At the r2SCAN+SOC level, Y$_{3}$PdAg$_{2}$ in #164 shows an electronic density of states near the Fermi level (within about 0.4 eV) of 0.644 states/eV per atom.
According to DFT-PBEsol, Hf$_\text{Zr}$ in MgZr$_{3}$N in #221 (site fraction 1/24) has an electronic density of states near the Fermi level (within about 0.4 eV) of 0.544 states/eV per atom.
According to DFT-r2SCAN, Hf2Ni4ZnAl in P-3m1 has an electronic density of states near the Fermi level (within about 0.4 eV) of 0.566 states/eV per atom.
At the r2SCAN+SOC level, Nb$_{2}$W$_{2}$S$_{5}$Se$_{3}$ in #1 shows an electronic density of states near the Fermi level (within about 0.4 eV) of 0.365 states/eV per atom.
At the DFT-r2SCAN level, MnCoPtZn in #216 shows an electronic density of states near the Fermi level (within about 0.4 eV) of 0.635 states/eV per atom, a spin polarization near E$_{F}$ of -35.54 % and a maximum atom-resolved spin moment of 3.651 μ_B.
According to DFT-r2SCAN, Ir$_\text{Pt}$ (site 2 of 3) in Fe$_{2}$Pt$_{5}$Ni$_{3}$ in #123 (doped with 4% iridium) has an electronic density of states near the Fermi level (within about 0.4 eV) of 0.903 states/eV per atom, a spin polarization near E$_{F}$ of -57.10 %, a total spin magnetic moment of the cell of 55.79 μ_B and a maximum atom-resolved spin moment of 3.310 μ_B.
At the HISS level, ordered NbW$_{0.5}$Mo$_{1.5}$ in #65 shows an electronic density of states near the Fermi level (within about 0.4 eV) of 0.434 states/eV per atom.
At the vdW-DF-C09 level, Pt substituting for Ni (site 3 of 3) in PdNi5 in P-3m1 (20% Pt) shows an electronic density of states near the Fermi level (within about 0.4 eV) of 1.514 states/eV per atom, a spin polarization near E$_{F}$ of -56.02 %, a total spin magnetic moment of the cell of 3.156 μ_B and a maximum atom-resolved spin moment of 0.730 μ_B.
According to DFT-HSE06, V$_\text{Ag}^{0}$ in MgAgCu$_{2}$ in #119 (supercell of 32 atoms) has an electronic density of states near the Fermi level (within about 0.4 eV) of 0.236 states/eV per atom.
At the v2-sregTM level, Y6RhIn2 in P-62m shows an electronic density of states near the Fermi level (within about 0.4 eV) of 1.336 states/eV per atom.
At the OFR2 level, W$_\text{Al}^{0}$ (site 1 of 3) in WAl$_{3}$ in #25 (supercell of 32 atoms) shows an electronic density of states near the Fermi level (within about 0.4 eV) of 0.386 states/eV per atom.
At the BEEF-vdW level, Ti$_{4}$Mn$_{3}$Pd in #123 shows an electronic density of states near the Fermi level (within about 0.4 eV) of 0.800 states/eV per atom, a spin polarization near E$_{F}$ of -16.37 % and a maximum atom-resolved spin moment of 0.351 μ_B.
According to HISS, SnGeIn$_{4}$Se$_{8}$ in #160 has an electronic density of states near the Fermi level (within about 0.4 eV) of 0.156 states/eV per atom.
At the DFT-PBEsol level, a neutral S vacancy (site 1 of 2) in BaLaMn2S5 in P4/mmm (36-atom cell) (remark: not the ground state) shows an electronic density of states near the Fermi level (within about 0.4 eV) of 0.354 states/eV per atom, a spin polarization near E$_{F}$ of -29.23 %, a total spin magnetic moment of the cell of 33.85 μ_B and a maximum atom-resolved spin moment of 3.695 μ_B.
At the DFT-PBEsol level, Mo3W3Si2 in R32 shows an electronic density of states near the Fermi level (within about 0.4 eV) of 0.454 states/eV per atom, a modulus of rigidity (Hill average) of 144.2 GPa, a polycrystalline Young's modulus (Hill) of 369.6 GPa, a highest phonon frequency at q = 0 for the cell used in the calculation of 334.3 cm⁻¹, an excess enthalpy over a mechanical mixture of Pm$\bar{3}$n Mo$_{3}$Si and Pm$\bar{3}$n W$_{3}$Si of -4.360 meV atom⁻¹ and an isotropic Poisson ratio (VRH) of 0.282.
According to DFT-HSE06, Ga substituting for Ge in Zr3CuAl3Ge2 in P-62m (1 in 6) has an electronic density of states near the Fermi level (within about 0.4 eV) of 0.260 states/eV per atom.
At the DFT-HSE06 level, Br$_\text{S}$ (3-fold site) in Ta$_{4}$AlS$_{8}$ in #216 (doped with 3.12% bromine) (remark: doubtful: the cells may differ in a second way, such as a distortion that only some of them made, so their differences needn't come from the stated change) shows an electronic density of states near the Fermi level (within about 0.4 eV) of 0.164 states/eV per atom.
According to DFT-r2SCAN, Rh$_\text{Ni}$ in B2 NiAl (site fraction 1/16) has an electronic density of states near the Fermi level (within about 0.4 eV) of 0.424 states/eV per atom.
At the DFT (LDA) level, Mo$_\text{Cr}$ in CrAu$_{5}$ in #65 (site fraction 1/4) shows an electronic density of states near the Fermi level (within about 0.4 eV) of 0.608 states/eV per atom, a spin polarization near E$_{F}$ of 0.47 %, a total spin magnetic moment of the cell of 2.949 μ_B and a maximum atom-resolved spin moment of 3.611 μ_B.
According to DFT-PBEsol, Sb$_\text{Sn}$ (site 2 of 2) in SnGe$_{5}$ in #1 (site fraction 1/6) has an electronic density of states near the Fermi level (within about 0.4 eV) of 0.152 states/eV per atom.
According to HISS, Al substituting for Co in HfCoSi in Pnma (12.5% Al) has an electronic density of states near the Fermi level (within about 0.4 eV) of 0.362 states/eV per atom.
At the r2SCAN+D3(BJ)-ATM+SOC level, MoPt2-type WPt$_{2}$ shows an electronic density of states near the Fermi level (within about 0.4 eV) of 0.495 states/eV per atom.
At the DFT-r2SCAN level, Bi$_\text{Sn}$ in BaAuSn in #194 (site fraction 1/8) shows an electronic density of states near the Fermi level (within about 0.4 eV) of 0.728 states/eV per atom.
Experiment gives U3As4 (I-43d) an ordered moment of 1.71 μB (Th3P4 type, for U). According to mBEEF, U3As4 in I-43d has an electronic density of states near the Fermi level (within about 0.4 eV) of 1.683 states/eV per atom, a spin polarization near E$_{F}$ of 93.83 % and a maximum atom-resolved spin moment of 2.009 μ_B.